DFT results

Formula	Space group	Method	Cell volume per atom [A^3/atom]
NbMoSi4	C2/m	PET-OMAD-S (machine-learned potential)	13.8